[HSE06+D3] Mo2S2SeTe5W2 (Cm, No. 8): volume = 23.0 Å³/atom
[PET-MAD-S 1.6+D3(BJ) (machine-learned potential)] AsPSnZn (I2_12_12_1, No. 24), uniaxial [100] strain of +2.4%: volume = 23.7 Å³/atom